Simulation summary

HfWGa (No. 59) by r2SCAN meta-GGA → absorption of a small sphere in water (400 to 700 nm) 12 μm²/μm³, absorption of a small sphere in water (700 to 1350 nm) 5.6 μm²/μm³
Sr2Ni4ZnAs3 (No. 115) by r2SCAN meta-GGA → absorption of a small sphere in water (400 to 700 nm) 29 μm²/μm³, absorption of a small sphere in water (700 to 1350 nm) 7.0 μm²/μm³
BaLa2Si6 (No. 191) by r2SCAN meta-GGA → absorption of a small sphere in water (400 to 700 nm) 21 μm²/μm³, absorption of a small sphere in water (700 to 1350 nm) 4.7 μm²/μm³
Y4ScS7 (Cm) by r2SCAN meta-GGA → absorption of a small sphere in water (400 to 700 nm) 2.0 μm²/μm³, absorption of a small sphere in water (700 to 1350 nm) 9.3 μm²/μm³
TaMo6 (No. 139) by r2SCAN meta-GGA → absorption of a small sphere in water (400 to 700 nm) 9.6 μm²/μm³, absorption of a small sphere in water (700 to 1350 nm) 3.8 μm²/μm³
SrZnSi (P63/mmc) by r2SCAN meta-GGA → absorption of a small sphere in water (400 to 700 nm) 16 μm²/μm³, absorption of a small sphere in water (700 to 1350 nm) 2.9 μm²/μm³
MgPtAu2 (No. 123) by r2SCAN meta-GGA → absorption of a small sphere in water (400 to 700 nm) 18 μm²/μm³, absorption of a small sphere in water (700 to 1350 nm) 4.0 μm²/μm³
Cu3GeO4 (No. 121) by r2SCAN+U → absorption of a small sphere in water (400 to 700 nm) 6.8 μm²/μm³, absorption of a small sphere in water (700 to 1350 nm) 12 μm²/μm³
TaRhAuZn (No. 99) by r2SCAN meta-GGA → absorption of a small sphere in water (400 to 700 nm) 18 μm²/μm³, absorption of a small sphere in water (700 to 1350 nm) 4.0 μm²/μm³
orthorhombic Co2P by r2SCAN meta-GGA → absorption of a small sphere in water (400 to 700 nm) 12 μm²/μm³, absorption of a small sphere in water (700 to 1350 nm) 3.9 μm²/μm³
Pr2Ni2Sn (No. 71) by r2SCAN meta-GGA → absorption of a small sphere in water (400 to 700 nm) 16 μm²/μm³, absorption of a small sphere in water (700 to 1350 nm) 4.9 μm²/μm³
Y2PdSn (No. 11) by r2SCAN meta-GGA → absorption of a small sphere in water (400 to 700 nm) 23 μm²/μm³, absorption of a small sphere in water (700 to 1350 nm) 5.2 μm²/μm³
Ba3Mg8Zn3 (No. 71) by r2SCAN meta-GGA → absorption of a small sphere in water (400 to 700 nm) 22 μm²/μm³, absorption of a small sphere in water (700 to 1350 nm) 4.8 μm²/μm³
SrMgIrGe2 (No. 119) by r2SCAN meta-GGA → absorption of a small sphere in water (400 to 700 nm) 19 μm²/μm³, absorption of a small sphere in water (700 to 1350 nm) 10 μm²/μm³
SrCuSn (No. 187) by r2SCAN meta-GGA → absorption of a small sphere in water (400 to 700 nm) 28 μm²/μm³, absorption of a small sphere in water (700 to 1350 nm) 12 μm²/μm³
La4Pt2O (No. 139) by r2SCAN meta-GGA → absorption of a small sphere in water (400 to 700 nm) 22 μm²/μm³, absorption of a small sphere in water (700 to 1350 nm) 8.9 μm²/μm³